First-principles data

Hf$_3$NiC (hafnium nickel carbide) (space group Cmcm, orthorhombic) by r2SCAN meta-GGA -> states at Fermi level with spin-orbit coupling 0.62 per eV per atom, cohesive energy with spin-orbit coupling 6.71 eV/atom